Compound	System	Functional	Remark	Electric quadrupole coupling constant C_Q of the ²H nucleus [MHz]	Quadrupolar asymmetry parameter ηQ
low-density amorphous InGaZnO4 (4.75 g/cm³)	H atom (neighbours In at 1.71 Å (which has 3 O); nearest O at 2.70 and 3.15 Å) at interstitial H (charge -1; as H on metal; nearest metals In at 1.7 Å, Zn at 2.8 Å, Ga at 3.6 Å and Ga at 3.8 Å)	HSE06 on r2SCAN geometries	such values missed their lab check, which had only other elements; a learned potential made the glass; usually not the lowest form at this charge	0.066	0.02